Computed values

alpha-cristobalite SiO2 (101) surface carrying 4.9 × 10¹⁴ single silanols/cm², loss peak (mostly the antisymmetric Si-O stretch of O bonded to two Si) in the infrared difference spectrum (after less before, reacting groups only, field normal to the surface, 20 cm-1 line width) of the step O-SiMe3* + SiCl4 → O-SiCl3* + SiMe3Cl (earlier: SiMe3(NMe2) binds at O-H and loses NMe2 as HNMe2), 1.6 nm² surface cell by r²SCAN+rVV10 (remark: such values missed their lab check in r2SCAN+rVV10; the product may have lower forms) -> harmonic vibrational frequency 1085 cm-1
chlorine-terminated m-HfO2(-111) with a Cl surface density of 9.2 nm⁻², reaction Hf* + 4 Cl* + dmpe(g) → Hf vacancy + HfCl4(dmpe)(g) (dmpe = 1,2-bis(dimethylphosphino)ethane) at a top Hf atom (originally bonded to 4 O and 3 Cl), 1.31 nm² supercell by rev-vdW-DF2//r²SCAN+rVV10 (remark: not checked against measurements; includes the strain of a crowded layer; may include a rearrangement of the surface) -> overall energy of reaction per atom etched -0.98 eV